GGA-PBE gives a neutral vacant N site (site 1 of 8) in SnGe₃Si₂N₈ (Pm) (28-atom supercell) (remark: doubtful) a cell spin magnetic moment of 0.255 μB and a maximum local spin moment of 0.084 μB.